- amorphous SiO2 with 4.1 OH/nm², reaction O-H* + RuCp2 → O-Ru(C5H5)* + CpH (RuCp2 = bis(cyclopentadienyl)ruthenium) at a full inhibitor layer of acetic acid (bound by AcOH + OH* → C2H3O2* + H2O; 3.4 per nm²), less one molecule per cell,, slab cell with a surface area of 1.45 nm²: r2SCAN+rVV10 (remark: one patch of a glass that a learned potential made; the slab has a lower form) reacting H-C distance at the transition state 1.37 Å, reacting Ru-O distance at the transition state 2.23 Å, reacting O-H distance at the transition state 1.23 Å, shortest reacting Ru–C bond distance in the transition-state structure, of 5 2.21 Å, longest of 5 reacting Ru–C distances in the TS geometry 3.02 Å